hexagonal LiSnP (space group P6₃mc)
functional: PET-OMat-S (machine-learned potential)
elastic stiffness c11: 56.10 GPa
elastic stiffness c12: 81.54 GPa
elastic stiffness c13: 4.72 GPa
elastic stiffness c33: 58.78 GPa
elastic stiffness c44: 8.04 GPa